Calculated properties

La on Hf's site next to Y on Hf's site in HfO2 [Pca21] (charge -1, spin 1/2, about C1 symmetry, nucleus: Hf with 7 O at 2.04 to 2.25 Å, 4.07 Å from the atom with the most spin) was studied in hybrid DFT (HSE06) (remark: this charge is never the stable one; the electron may be partly the host's own; the isotropic part lacks core polarization), where its principal ¹⁷⁷Hf hyperfine value (smallest in size) equals 10.7 MHz, its principal ¹⁷⁷Hf hyperfine value (middle in size) equals 10.9 MHz and its principal ¹⁷⁷Hf hyperfine value (largest in size) equals 24.9 MHz.